formula, symmetry, case, theory, remark, result
monoclinic HfO2, P21/c, "Hg on Hf's site, net spin 1 μB at charge -3 and 0 μB at charge -4, in a metastable form at charge -4", DD-r²SCAN, "one charge is never the lowest (negative U); one vibration describes it poorly; the host also self-traps holes; such barriers missed their lab check, and real ones can be far lower", "activation barrier for capture of a hole at charge -4, Marcus model 1.91 eV"
silicon (Si), -, "Zn–Pt complex (ZnSi–PtSi), net spin moment: 0 μB for charge 0, 1 μB for charge -1", HSE06, "such barriers missed their lab check, and real ones can be far lower", electron capture barrier from Marcus theory (initial charge state 0) 0.01 eV
β-silicon nitride, -, "Rh interstitial (Rh_i), net spin moment: 2 μB for charge +1, 1 μB for charge 0", HISS, "such barriers missed their lab check, and real ones can be far lower", electron capture barrier from Marcus theory (initial charge state +1) 1.14 eV
wurtzite GaN, P63mc, "interstitial Ga, net spin 0 μB at charge +3 and 1 μB at charge +2", HISS, "such barriers missed their lab check, and real ones can be far lower", "electron capture barrier from Marcus theory (initial charge state +3) 0.18 eV; classical barrier for hole capture at charge state +2 (configuration-coordinate diagram) 0.93 eV; activation barrier for capture of a hole at charge +2, Marcus model 0.59 eV"
bixbyite indium oxide, -, "O interstitial (O_i), net spin moment: 1 μB for charge -1, 0 μB for charge -2", DD-r²SCAN, "one charge is never the lowest (negative U); the host also self-traps holes; such barriers missed their lab check, and real ones can be far lower", "activation barrier for capture of a hole at charge -2, Marcus model 0.25 eV"
monoclinic IGZO (InGaZnO4), P2/m, "W dopant on a Ga site (WGa), ordered cations, spin moment of 0 μB in the +3 charge state and 1 μB in the +2 charge state", HISS, "such barriers missed their lab check, and real ones can be far lower", "electron capture barrier from Marcus theory (initial charge state +3) 0.02 eV; classical barrier for hole capture at charge state +2 (configuration-coordinate diagram) 0.47 eV; activation barrier for capture of a hole at charge +2, Marcus model 0.41 eV"
zincblende Si0.5Ge0.5, -, "W interstitial (W_i), chemically ordered alloy, total spin moment of 1 μ_B in the +1 charge state and 0 μ_B in the 0 charge state", r²SCAN, "from an extrapolated curve; such barriers missed their lab check, and real ones can be far lower", "electron capture barrier from Marcus theory (initial charge state +1) 1.17 eV; classical barrier for hole capture at charge state 0 (configuration-coordinate diagram) 0.00 eV; activation barrier for capture of a hole at charge 0, Marcus model 0.00 eV"
alpha-quartz silica, P3_221, "missing Si atom (VSi), total magnetic moment 1 μB for q = -3 and 0 μB for q = -4, metastable configuration at q = -3", HISS, "an unsure charge correction; from an extrapolated curve; such barriers missed their lab check, and real ones can be far lower", electron capture barrier from Marcus theory (initial charge state -3) 0.52 eV